Computed values

r2SCAN predicts that a Zn atom (bonded to 4 O; 3.03 Å from the defect) at an O vacancy holding two H (charge +2; as one H on metal and a hydroxyl; the missing O was bonded to 2 In and 2 Zn; nearest metals Zn at 1.8 Å, In at 2.1 Å, In at 2.4 Å, Zn at 3.0 Å and Ga at 3.4 Å) in amorphous In-Ga-Zn-O (In:Ga:Zn = 1:1:2) (remark: such values missed their lab check; a learned potential made the glass) has a ⁶⁷Zn NMR quadrupolar coupling parameter C_Q of 31.0 MHz and an electric-field-gradient (EFG) asymmetry η of 0.27.

r²SCAN+rVV10 gives zinc blende AlN with Zn on 8.33% of the cation sites and O on 8.33% of the anion sites (stress-free, one quasi-random Al44Zn4N44O4 cell) a volume per cation site of 20.97 Å^3.